First-principles data

La2AcIn in Cmcm by r²SCAN+rVV10 (remark: the magnetic order is undecided) -> net spin moment 0.15 μB per atom
potassium indium chloride (KInCl₂) in Cmcm, orthorhombic by r²SCAN+rVV10 -> net spin moment 0.00 μB per atom
CaMgGe₂N₄ in I4̄, tetragonal by r²SCAN -> net spin moment 0.00 μB per atom
ThIrP in P3m1 by PBEsol -> net spin moment 0.00 μB per atom